Calculated properties

Cd3Ga2Se6 in R3 was studied in r²SCAN, where its rigidity modulus equals 16 GPa and its elastic modulus (E) equals 41 GPa.

Co4FeMn3 in P4/mmm, tetragonal was studied in r²SCAN, where its rigidity modulus equals 117 GPa and its elastic modulus (E) equals 296 GPa.

VBa3O6 in P-1, triclinic was studied in r²SCAN, where its rigidity modulus equals 19 GPa and its elastic modulus (E) equals 50 GPa.

Sr4GeBr4 in C2/m, monoclinic was studied in r²SCAN, where its rigidity modulus equals 10 GPa and its elastic modulus (E) equals 25 GPa.

FeLi6H8 in Fm-3m, cubic was studied in r²SCAN, where its rigidity modulus equals 37 GPa and its elastic modulus (E) equals 86 GPa.

Within r²SCAN+rVV10, Sc5SbSe4 in R-3m is found to have a rigidity modulus of 50 GPa and an elastic modulus (E) of 126 GPa.

Mn5Co3 in Cmmm was studied in r²SCAN, where its rigidity modulus equals 99 GPa and its elastic modulus (E) equals 243 GPa.

Co3Fe13 in P4/mmm, tetragonal was studied in r²SCAN, where its rigidity modulus equals 90 GPa and its elastic modulus (E) equals 233 GPa.

Within r²SCAN, OsGd3 in Pnma, orthorhombic is found to have a rigidity modulus of 26 GPa and an elastic modulus (E) of 68 GPa.

Within r²SCAN+rVV10, Cs2Te2 in P63/mmc is found to have a rigidity modulus of 5.1 GPa and an elastic modulus (E) of 13.2 GPa.

ordered AgIn0.5Al0.5Se2 in I-4, tetragonal was studied in r²SCAN, where its rigidity modulus equals 15 GPa and its elastic modulus (E) equals 42 GPa.

Within r²SCAN, Sn2NiLa3 in Pnma, orthorhombic is found to have a rigidity modulus of 26 GPa and an elastic modulus (E) of 66 GPa.